SevenNet-l3i5 (machine-learned potential) run on Ti2ZnN (Cmcm, no. 63) finished: average volume per atom = 12.8 Å³/atom
vdW-DF-C09 run on Cr3FeAl4 (P4/mmm, no. 123) (remark: not the ground state) finished: N(E) within ~0.2 eV of EF = 0.771 states/eV per atom, DOS spin polarization near EF = -37.13 %, max. atomic spin moment ms = 2.586 Bohr magnetons